Formula & System & Functional & Remark & Result \\
\hline
a-SiO$_2$ (4.1 OH/nm²) & isopropoxodimethylaluminium adsorbed on a full inhibitor layer of acetic acid (bound by AcOH + OH* → C2H3O2* + H2O; 3.4 per nm²), less one molecule per cell,, slab cell with a surface area of 1.45 nm² & transition-state theory on optB88-vdW//r2SCAN+rVV10 & not checked against measurements; one patch of a glass that a learned potential made; the slab has a lower form; with estimated vibrations & Arrhenius E$_{des}$ for intact molecular desorption at 250 °C 1.42 eV; log10 of the molecular desorption rate constant in s⁻¹ at 150 °C 3.3; log10 of the molecular desorption rate constant in s⁻¹ at 250 °C 6.5; log10 of the molecular desorption rate constant in s⁻¹ at 350 °C 8.7 \\
clean TiN(100) & Mo(C6H6)2 adsorbed, slab cell with a surface area of 1.16 nm² & transition-state theory on r2SCAN+rVV10 & not checked against measurements; a structure isn't fully relaxed & Arrhenius E$_{des}$ for intact molecular desorption at 250 °C 0.81 eV; log10 A (s⁻¹), molecular desorption, 250 °C 16.1; log10 of the molecular desorption rate constant in s⁻¹ at 150 °C 6.4; log10 of the molecular desorption rate constant in s⁻¹ at 250 °C 8.3; log10 of the molecular desorption rate constant in s⁻¹ at 350 °C 9.5; log10 of the molecular desorption rate constant in s⁻¹ at 450 °C 10.4 \\
bare Mo(110) slab & HfCl4 adsorbed on a full inhibitor layer of acetic acid (bound by AcOH → C2H3O* + O* + ½ H2; 3.9 per nm²), less one molecule per cell,, slab cell with a surface area of 1.54 nm² & transition-state theory on optB88-vdW//r2SCAN+rVV10 & not checked against measurements; with estimated vibrations & Arrhenius E$_{des}$ for intact molecular desorption at 250 °C 2.20 eV; log10 of the molecular desorption rate constant in s⁻¹ at 150 °C -9.1; log10 of the molecular desorption rate constant in s⁻¹ at 250 °C -4.1; log10 of the molecular desorption rate constant in s⁻¹ at 350 °C -0.7 \\
a-Ta$_2$O$_5$ (4.7 OH/nm²) & MoCl5 adsorbed on a full inhibitor layer of ethanol (bound by EtOH + OH* → C2H5O* + H2O; 4.7 per nm²), less one molecule per cell,, slab cell with a surface area of 1.27 nm² & transition-state theory on optB88-vdW//r2SCAN+rVV10 & not checked against measurements; it binds more strongly between the inhibitors; one patch of a glass that a learned potential made; rates may be too high at low temperature; the slab has a lower form; with estimated vibrations & Arrhenius E$_{des}$ for intact molecular desorption at 400 °C 1.06 eV; log10 of the molecular desorption rate constant in s⁻¹ at 250 °C 6.7; log10 of the molecular desorption rate constant in s⁻¹ at 400 °C 9.0; log10 of the molecular desorption rate constant in s⁻¹ at 550 °C 10.4 \\